Calculated properties

- gallium antimonide (space group F-43m), 30° partial dislocation of Shockley type, Burgers vector 1/6⟨112⟩, line along ⟨110⟩, glide plane (111), core structure: Ga core: glide set, with its core atoms paired along the line; Sb core: glide set, unreconstructed, dipole array with cores 21 Å apart: HSE06 on r²SCAN geometries (remark: this method missed its lab check; the cell has little or no gap, so it may not be converged; bands overlap or are partly filled) energy of the highest occupied state above the bulk valence band maximum, taken over both cores, for a bulk band gap of 0.78 eV 0.05 eV, E_LUMO − E_VBM(bulk), lowest over both cores (bulk Eg = 0.78 eV) 0.13 eV
- Si (space group Fd-3m), Frank partial of interstitial type, Burgers vector 1/3⟨111⟩, line along ⟨110⟩, fault plane (111), core structure: 5/7 ring, with every atom fourfold, dipole array with cores 19 Å apart: HSE06 on r²SCAN geometries (remark: this method missed its lab check) energy of the highest occupied state above the bulk valence band maximum, for a bulk band gap of 1.15 eV 0.19 eV, lowest unoccupied state above the bulk valence band maximum, for a bulk band gap of 1.15 eV 0.80 eV
- gallium phosphide (space group F-43m), Lomer dislocation, Burgers vector 1/2⟨110⟩, line along ⟨110⟩, glide plane (001), core structure: 5/7 ring, dipole array with cores 19 Å apart: dielectric-dependent r²SCAN hybrid on r²SCAN geometries (remark: the same calculation in HSE06 missed its lab check; the crystal between the cell's cores is strongly sheared) energy of the highest occupied state above the bulk valence band maximum, taken over both cores, for a bulk band gap of 2.35 eV 0.36 eV, E_LUMO − E_VBM(bulk), lowest over both cores (bulk Eg = 2.35 eV) 1.66 eV
- indium phosphide (space group F-43m), 90° partial dislocation of Shockley type, Burgers vector 1/6⟨112⟩, line along ⟨110⟩, glide plane (111), core structure: glide set, with the double-period reconstruction, dipole array with cores 20 Å apart: dielectric-dependent r²SCAN hybrid on r²SCAN geometries (remark: the same calculation in HSE06 missed its lab check) energy of the highest occupied state above the bulk valence band maximum, taken over both cores, for a bulk band gap of 1.5 eV 0.50 eV, E_LUMO − E_VBM(bulk), lowest over both cores (bulk Eg = 1.5 eV) 1.48 eV
- boron phosphide (space group F-43m), screw-oriented perfect dislocation, b = 1/2⟨110⟩, line direction ⟨110⟩, lowest-energy core found, periodic dislocation dipole, core separation 16 Å: HSE06 on r²SCAN geometries (remark: this method missed its lab check) energy of the highest occupied state above the bulk valence band maximum, for a bulk band gap of 1.96 eV 0.15 eV, lowest unoccupied state above the bulk valence band maximum, for a bulk band gap of 1.96 eV 1.75 eV